Calculated properties

1. BiSb$_{3}$Te$_{6}$ (100) surface in Imm2, film 6.5 angstroms in thickness: HISS (remark: doubtful) N(E) within ~0.2 eV of E$_{F}$ 0.308 states/eV per atom
2. AgF$_{2}$ (silver(II) fluoride), thin (010)-oriented layer, thickness ≈ 11 Å, I substituted for the outermost F: DFT-r2SCAN N(E) within ~0.2 eV of E$_{F}$ 0.581 states/eV per atom
3. MnScSi, thin (100)-oriented layer, thickness ≈ 8 Å, indices referred to the ordered cell, V substituted for the outermost Mn: SOGGA N(E) within ~0.2 eV of E$_{F}$ 0.781 states/eV per atom, spin polarization near E$_{F}$ -11.21 %, maximum spin magnetic moment on a single atom 0.708 μ_B
4. TaZr$_{2}$Ge$_{2}$ (100) surface in P4/mbm, film 10.4 angstroms in thickness: DFT-PBEsol N(E) within ~0.2 eV of E$_{F}$ 0.838 states/eV per atom